Computed values

a 5-atom Rh cluster on α-cristobalite SiO2(101) with 4.9 F per nm², lowest flat-lying form by r²SCAN+rVV10 → shortest Rh-Rh distance within the cluster 2.33 Å, shortest distance to a surface F atom 2.29 Å, net Bader charge on the cluster 0.42 e, net Hirshfeld spin moment on the cluster 5.0 μB, adhesion energy against the free cluster frozen in this shape (positive if bound) 1.30 eV